First-principles data

r2SCAN-L gives the neutral point defect v_Pb in zirconium lead oxide Zr5Pb3O (space group P63/mcm, hexagonal) (36-atom simulation cell, with respect to the elemental phases) (remark: doubtful: it includes the strain energy of another functional's geometry) a defect formation enthalpy ΔH_f of 2.3 eV. DFT-r2SCAN gives a neutral Ni-on-Ga antisite in Sc2NiGa (space group P4/mmm) (32-atom cell, from the pure elements) a defect formation enthalpy ΔH_f of 0.5 eV. DFT-PBEsol predicts that the neutral point defect v_Rh (site 2 of 3) in intermetallic Y4Rh3Pd (space group P4/mmm, tetragonal) (32-atom simulation cell, with respect to the elemental phases) has a defect formation enthalpy ΔH_f of 1.7 eV. DFT-PBEsol gives the neutral point defect v_As (site 1 of 2) in La8As4PSe3 (space group R-3m, rhombohedral) (32-atom simulation cell, with respect to the elemental phases) a defect formation enthalpy ΔH_f of 3.7 eV. DFT-HSE06 predicts that a neutral K vacancy in K2Y4Cu4Se9 (space group C2/m) (38-atom cell, from the pure elements) (remark: doubtful: it includes the strain energy of another functional's geometry) has a defect formation enthalpy ΔH_f of 3.3 eV. r2SCAN+SOC gives the neutral point defect v_Ca (site 3 of 3) in Ca4NBiSe (space group Cmcm, orthorhombic) (28-atom simulation cell, with respect to the elemental phases) (remark: doubtful: it includes the strain energy of another functional's geometry) a defect formation enthalpy ΔH_f of 3.8 eV. DFT-PBEsol gives a neutral Al vacancy in Ta2WAl (space group P4/mmm) (32-atom cell, from the pure elements) a defect formation enthalpy ΔH_f of 2.7 eV. DFT-r2SCAN gives the neutral point defect v_Ni (4-fold site) in titanium cobalt nickel silicide TiCoNi2Si2 (space group P21/m, monoclinic) (24-atom simulation cell, with respect to the elemental phases) a defect formation enthalpy ΔH_f of 1.7 eV. DFT-PBEsol predicts that the neutral point defect v_S (site 3 of 5) in Cd6HgS5Se2 (space group R3m, rhombohedral) (42-atom simulation cell, with respect to the elemental phases) has a defect formation enthalpy ΔH_f of 2.8 eV. DFT-PBEsol gives the neutral point defect Ga_In in indium gallium arsenide InGa2As3 (space group Pmm2, orthorhombic) (24-atom simulation cell, with respect to the elemental phases) a defect formation enthalpy ΔH_f of -0.3 eV. DFT (LDA) gives the neutral point defect v_Mo (next to 4 S and 2 Te) in Mo4S3Se2Te3 (space group Pm, monoclinic) (24-atom simulation cell, with respect to the elemental phases) (remark: doubtful: it includes the strain energy of another functional's geometry) a defect formation enthalpy ΔH_f of 4.9 eV. DFT-r2SCAN gives a neutral Ti vacancy (site 3 of 5) in Ti12InSn3 (space group Pmmm) (32-atom cell, from the pure elements) a defect formation enthalpy ΔH_f of 1.8 eV. PET-MAD-S 1.6 (machine-learned potential) predicts that the neutral point defect v_Ru in intermetallic Ti2Ru (space group Cmcm, orthorhombic) (36-atom supercell, Ti-rich conditions) has a defect formation enthalpy ΔH_f of 1.2 eV. DFT-HSE06 predicts that the neutral point defect v_Sr (5-fold site) in strontium osmium oxide Sr3OsO6 (space group P-1, triclinic) (30-atom simulation cell, with respect to the elemental phases) (remark: doubtful: it includes the strain energy of another functional's geometry) has a defect formation enthalpy ΔH_f of 5.6 eV. optB88-vdW predicts that the neutral point defect v_Se (site 1 of 2) in palladium selenide Pd3Se4 (space group R-3m, rhombohedral) (28-atom supercell, Pd-rich conditions) (remark: doubtful: it includes the strain energy of another functional's geometry) has a defect formation enthalpy ΔH_f of 1.1 eV. DFT-PBEsol predicts that the neutral point defect v_Sb (site 2 of 4) in In3AsSb2 (space group P3m1, trigonal) (36-atom simulation cell, with respect to the elemental phases) (remark: doubtful) has a defect formation enthalpy ΔH_f of 1.9 eV.